DFT results

Task: estimate the r2SCAN on HSE06 geometries result for Ti on Al's site in wurtzite AlN (P63mc) (charge 0, spin 1/2, about Cs symmetry, nucleus: N with 3 Al at 1.87 to 1.90 Å and 1 Ti at 1.96 Å, 1.96 Å from the atom with the most spin) (remark: in a test radical the isotropic part was over 25% off the all-electron value).
Answer: isotropic ¹⁴N hyperfine coupling a -2.73 MHz and axial ¹⁴N hyperfine coupling b (A∥ = a + 2b) -0.35 MHz